- low-density a-InGaZnO₄ (ρ = 5.53 g/cm³), O atom (bonded to 2 Ga and 1 Zn; 3.64 Å from the defect) at an O vacancy (charge +2; the missing O was bonded to 1 Ga and 3 Zn; nearest metals Ga at 2.3 Å, Zn at 2.6 Å, Zn at 3.1 Å, Zn at 3.5 Å and Ga at 3.6 Å): r2SCAN (remark: not checked against measurements; a learned potential made the glass; without the cell's charged background, about 0.2 eV higher per unit of positive charge; with the core hole its sign may differ) initial-state chemical shift of the O 1s binding energy from its mean in the defect-free film 0.37 eV, initial-state ΔBE(O 1s) vs. the same atom without the defect 0.24 eV
- gaseous Zr(SiMe3)Cl3⁻, doublet, anion of: trichloro(trimethylsilyl)zirconium: ωB97X-D3(BJ) lowest integrated spin density on a single Cl atom (Hirshfeld partitioning) 0.03, highest Cl Hirshfeld spin population 0.06
- amorphous phase of In-Ga-Zn-O with 2:2:1 cation stoichiometry, O atom (neighbours Ga at 1.83 Å (which has 4 O), In at 2.20 Å (6 O), In at 2.27 Å (6 O); H at 2.10 Å; 2.1 Å from the defect) at interstitial H (charge 0; as H on metal; nearest metals In at 2.3 Å, Ga at 2.3 Å, In at 2.4 Å, Ga at 2.4 Å and Ga at 2.9 Å): HSE06 on r2SCAN geometries (remark: a learned potential made the glass; this form is never the stable one in HSE06) A_iso(¹⁷O) -61.0 MHz, smallest-magnitude principal value of the ¹⁷O hyperfine tensor -40.0 MHz, ¹⁷O hyperfine principal value (intermediate in magnitude) -41.0 MHz, oxygen-17 principal hyperfine parameter A of largest magnitude -101 MHz
- O₂ on α-cristobalite SiO₂(101) with 2.4 trimethylsiloxy and 2.4 OH groups per nm², coverage 0.61 per nm², reacted: CH3O2 (with CH3 from the surface, on Si): ωB97M-V//r2SCAN+rVV10 (remark: not checked against measurements; one of several forms of this termination; other products may be lower) reactive adsorption energy from the gas (negative if exothermic) -2.11 eV
- pair of bare Cu(111) and, as its reference, amorphous SiO₂ with 4.1 OH/nm², initial uptake of isopropoxodimethylaluminium after the inhibitor acetylacetone (enol) (100 Pa; a full layer wherever it stays), 10 Pa precursor partial pressure: transition-state theory on optB88-vdW//r2SCAN+rVV10 (no better than guessing on published processes) (remark: r2SCAN+rVV10 missed its lab check on sticking probabilities; first steps on ideal surfaces, not a film's selectivity; one patch of a glass that a learned potential made; the limits are for a further step that takes 1 s or no time; the reference surface relaxed to a lower form; the slab has a lower form; this approach missed its lab check on selectivity; uptake on Cu(111) is rough; uptake on SiO2 may be too high) minimum log10 ratio of the uptake rate on Cu(111) to that on SiO₂ at 350 °C -1.3, upper bound on log10 of the uptake-rate ratio, Cu(111) to SiO₂, at 350 °C -0.2
- the reaction Ir(CH3C(O)CHC(CH2)O)(acac)* → Ir(acac)* + CH3C(O)CHC(CH2)O* on Al/Ir-terminated IrAl(110), acac: acetylacetonate: rev-vdW-DF2 (remark: this method puts whole depositions too far uphill) reaction energy relative to isolated adsorbed species, without coadsorbate interactions -0.12 eV
- gaseous B(CF3)3, name: tris(trifluoromethyl)borane: PBE0-D3(BJ)//ωB97X-D3(BJ) (remark: not checked against measurements; the ion is at best metastable) IE_ad (rearranged cation structure) 10.09 eV
- pristine molybdenum (110) substrate, O atom (in C10H14CuO4; bonded to C, and to 2 Mo of the surface; O-C 1.32 Å, O-surface Mo 2.17 to 2.22 Å) of the adsorbed product of the step Cu(acac)2 → Cu(acac)* + acac*, areal coverage of 0.89 per square nanometer: r2SCAN ΔSCF on r2SCAN+rVV10 geometries (remark: its lab check passed, but had no case like this; the product may have lower forms) Fermi-referenced O 1s XPS binding energy calibrated to a single measured peak 532.19 eV
- zinc blende BP in F4̄3m, No. 216, B-site In, neutral, defect concentration 1 × 10²⁰ cm⁻³: PBEsol (partly with r2SCAN force constants) + T-matrix and Boltzmann transport (remark: the same calculation in r2SCAN missed its lab check; from a small supercell, whose images affect the defect strongly) average phonon-defect relaxation rate 1/τ at 1.5 THz, force-constant change only 0.059 ns⁻¹, average phonon-defect relaxation rate 1/τ at 2 THz, force-constant change only 0.19 ns⁻¹, average phonon-defect relaxation rate 1/τ at 3 THz, force-constant change only 1.1 ns⁻¹, average phonon-defect relaxation rate 1/τ at 4 THz, force-constant change only 4.4 ns⁻¹, average phonon-defect relaxation rate 1/τ at 6 THz, force-constant change only 160 ns⁻¹, average phonon-defect relaxation rate 1/τ at 8 THz, force-constant change only 120 ns⁻¹
- the reaction N2H4* → 2 NH2* on Ni(111): r2SCAN+rVV10//rev-vdW-DF2 (remark: the same calculation in rev-vdW-DF2 missed its lab check) activation energy (Ea) relative to the adsorbed reactant state 0.63 eV, ETS − E(gas-phase reactant) -0.83 eV
- Ti(HCl)CpNCl adsorbed on N/Ti-terminated TiN(100): rev-vdW-DF2 (remark: some starts fell apart, so it may be short-lived) shortest adsorbate-surface Ti-Ti bond length 3.22 angstrom, shortest interfacial Cl–Ti bond, adsorbate Cl to surface Ti 2.68 angstrom, shortest interfacial N–Ti bond, adsorbate N to surface Ti 1.85 angstrom, maximum Ti-C bond length within the adsorbate 2.47 angstrom, longest C–C bond in the adsorbed species 1.43 angstrom, maximum Ti-Cl bond length within the adsorbate 2.66 angstrom
- silicon dangling bond back-bonded to three nitrogen atoms near the interface of Si₃N₄ on polar GaN faces, 1.0 Å into the amorphous Si3N4 from interface 2, the N face, (000-1), of GaN against Si3N4, total charge 0, reaction: Si• + HF → Si-F + H: HISS (remark: one path at one site in one model; the released atom ends up bonded, not free; not checked against measurements) barrier for the forward reaction 0.27 eV
- tetragonal TiAl₃ in I4/mmm, No. 139, interstitial O (Oᵢ) diffusion: r2SCAN+rVV10 on rescaled r2SCAN geometries (remark: not checked against measurements) 3D migration energy barrier Em without zero-point correction 0.47 eV, 3D diffusion barrier with r2SCAN zero-point correction 0.46 eV
- intrinsic stacking fault (ISF) on the (111) plane of random zincblende Ga₀.₇₅Al₀.₂₅As, segregation not included: r2SCAN normal displacement across the fault (positive for expansion) 0.032 angstrom
- an isolated pair of neutral N atoms, lowest electronic state found, spin-unrestricted: scalar-relativistic Hartree-Fock (remark: unlike r2SCAN's) net unpaired electron count at an internuclear distance of 0.2 Å 2, net unpaired electron count at an internuclear distance of 0.35 Å 2, net unpaired electron count at an internuclear distance of 0.4 Å 2
- initially clean wurtzite ZnO(101̄0) surface after adsorption of 4.5 HCl molecules per nm², 1.34 nm^2 surface supercell: RPBE//r2SCAN+rVV10 vacuum-level shift ΔE_vac from the unmodified surface, with the slab-interior potential as reference 1.20 eV